Simulation summary

At the hybrid DFT (HSE06) level, RuTa3 (space group Immm, No. 71) shows a heat of formation of -0.37 eV atom⁻¹.